Computed values

Crystal, Case, Theory, Remark, ⁶⁷Zn NMR quadrupolar coupling parameter C_Q [MHz], η (EFG)
amorphous InGaZnO4 with a low mass density of 5.53 g cm⁻³, "Zn atom (bonded to 4 O; 2.83 Å from the defect) at interstitial H (charge +1; as a hydroxyl; nearest metals In at 2.5 Å, Zn at 2.6 Å, Zn at 2.8 Å, Ga at 2.9 Å and Zn at 3.2 Å)", r2SCAN, such values missed their lab check; a learned potential made the glass, -19.7, 0.25